DFT results

single interstitial Ni atom in a-MgSiO3, charge -1, mean over cells' lowest sites by r2SCAN meta-GGA (remark: this method missed its lab check; a learned potential made the glass) -> nearest-neighbor distance of Ni 1.98 Å
InP (F-43m, no. 216), Ni_In at the In core of the 90° Shockley partial dislocation, Burgers vector 1/6⟨112⟩, line along ⟨110⟩, glide plane (111), core structure: glide set, with the double-period reconstruction, one defect per 16.7 Å of line by r2SCAN meta-GGA -> nearest-neighbour distance of Ni in the bulk, charge state -1 2.32 Å, Löwdin atomic charge on Ni in the bulk (q = -1) 0.86 e, Hirshfeld-projected atomic moment of nickel in the bulk for defect charge -1 1.29 μB